formula & space group & functional & theoretical bandgap energy [eV] \\
\hline
LuZn$_8$Co$_{15}$S$_{32}$ & R$\bar{3}$m, #166 & r2SCAN & 0.7 \\